At the HSE06 level, CsHS3 (P2_1, No. 4) shows an elastic Debye temperature of 135.4 K.